Computed values

| Compound | Symmetry | Case | Theory | Calculated band gap [eV] | observed |
|---|---|---|---|---|---|
| K2N2Cl | C2/m | - | DFT-PBEsol | 0.00 | - |
| chalcopyrite-type zinc tin phosphide | - | - | DFT-PBEsol | 0.81 | band gap = 1.45 eV (chalcopyrite, 300 K, direct, undoped) |
| ordered Ta$_3$Te$_{1.5}$S$_{0.5}$ | Amm2 | under an applied pressure of 4 GPa | vdW-DF | 0.00 | - |
| In3 Ir2 Rh1 Zr3 | P$\bar{6}$2m | - | DFT-HSE06 | 0.00 | - |
| Ge1 Pb4 S2 Se3 | R$\bar{3}$m | (11$\bar{2}$0) in-plane biaxial strain of -1.5%, no out-of-plane cell relaxation | DFT-PBEsol | 0.00 | - |
| strontium indium sulfide | I422 | - | DFT-PBEsol | 2.16 | - |
| Au2 Ga1 In1 Te4 | I$\bar{4}$2m | - | DFT (LDA) | 0.00 | - |
| α-Ga4GeO8 | C2/m | - | DFT-HSE06 | 4.18 | - |